First-principles data

| Compound | Symmetry | Case | Theory | Remark | Result |
|---|---|---|---|---|---|
| Ta2Ni3S8 | Pbam | V_Ta | r²SCAN with HSE06 band edges | further charges may be stable | ε(0/+) − Ev 0.32 eV; Ec − ε(0/+) 0.77 eV; ε(−/0) − Ev 0.83 eV; Ec − ε(−/0) 0.26 eV |
| Mg0.244Zn0.756Te | F-43m | random alloy | r²SCAN+rVV10 | - | E_f -0.64 eV/atom |
| TcP3 | Pnma | (011) surface, ending in P over TcP2, from the bulk band edges | r²SCAN | - | E_vac − E_CBM 4.38 eV |
| La3Sn7(001) slab | Cmmm | 3 Sn (out of 5 Sn) termination above La3Sn2 | r²SCAN | - | E_vac − EF 4.38 eV |
| CaCuSb | P63/mmc | Cu_i, in the growth environment that most promotes this defect | r²SCAN with HSE06 band edges | - | defect formation energy at mid-gap 1.60 eV |
| hexagonal FeGe | P6/mmm | (10-10) surface, ending in half a plane of FeGe over Ge | r²SCAN | - | out-of-plane displacement of outer iron atoms (positive away from the slab centre) -0.16 Å; out-of-plane displacement of outer germanium atoms (positive away from the slab centre) 0.01 Å |
| SmOF | R-3m | interstitial Sm | HSE06 | 4f levels left out | ε(2+/3+) − Ev 3.79 eV; Ec − ε(2+/3+) 2.45 eV; ε(+/2+) − Ev 4.15 eV; Ec − ε(+/2+) 2.09 eV; ε(0/+) − Ev 5.14 eV; Ec − ε(0/+) 1.10 eV |
| HgV2O2F8 | P-1 | - | r²SCAN+rVV10 | - | layer thickness between outermost atomic planes 6.22 Å; center-to-center distance between adjacent layers in the bulk 6.46 Å; minimum interlayer atom–atom distance 2.74 Å |
| half-Heusler TiPtGe | F-43m | (110) surface, ending in TiPtGe over TiPtGe, from the bulk band edges | HSE06 | - | IP 4.81 eV |
| VOF3 | P21/c | single F ↔ O site swap, charge: 0 | r²SCAN+rVV10 | - | defect formation energy E_form of a closely spaced antisite pair 0.14 eV |
| hexagonal antiperovskite Ba3BiN(11-20) slab | - | Ba termination above BaBiN | r²SCAN+rVV10 | - | surface energy σ 0.68 J m-2 |
| vysotskite (PdS) | - | hole self-trapping | r²SCAN | no self-trapped carrier was found | energy gain upon self-trapping 0.00 eV |
| ordered ferroelectric HfZrO4 | - | diffusion of interstitial potassium, q = +1 | RPA+ on r²SCAN's orbitals | this method missed its lab check | ΔEm ([0 0 1] direction) 1.61 eV |
| MgHgO2 | R-3m | Li_Hg | r²SCAN with HSE06 band edges | further charges may be stable | ε(−/0) − Ev 1.16 eV; Ec − ε(−/0) 2.05 eV |
| LiCuO | I4/mmm | C_O | r²SCAN with HSE06 band edges | - | ε(−/0) − Ev 1.28 eV; Ec − ε(−/0) 1.01 eV |
| NiIrO4 | I41md | (110) surface, ending in 2 O over NiIr | r²SCAN | - | out-of-plane displacement of outer oxygen atoms (positive away from the slab centre) 0.15 Å |